Computed values

* uranium nitride chloride (P4/nmm, tetragonal): DFT (PBE) theoretical band gap 0.00 eV
* BaP6Te (P2_1/m, monoclinic): HSE06 hybrid DFT theoretical least direct gap 2.11 eV